CsPd2F5 (C2/c), neutral F vacancy (site 2 of 2), 32-atom cell by GGA-PBEsol => density of states N(E) averaged over approximately EF ± 0.4 eV 0.443 states/eV per atom
Hf4Cr3C2N5 (R3m), S substituting for N (site 1 of 5), 6.67% S by r²SCAN (remark: doubtful: the cells may differ in a second way, such as a distortion that only some of them made, so their differences needn't come from the stated change) => density of states N(E) averaged over approximately EF ± 0.4 eV 0.302 states/eV per atom, spin polarization near EF 30.29 %, net spin magnetization integrated over the cell 24.12 μ_B, largest on-site spin moment 2.612 μ_B
Co3AgCu3 (Cm, #8) by GGA-PBEsol => mean atomic volume 11.8 Å^3/atom
Np2Pt2In (P4/mbm), (100) surface, 7.6 Å film by r²SCAN => density of states N(E) averaged over approximately EF ± 0.2 eV 0.783 states/eV per atom, spin polarization near EF 41.52 %, largest on-site spin moment 4.034 μ_B